compound & space group & system & theory & density of states within about 0.4 eV of the Fermi level [states/eV per atom] \\
\hline
Mg1 N1 Ni1 Rh2 & P4/mmm & neutral magnesium vacancy, 30 atoms/cell & SOGGA11 & 0.832 \\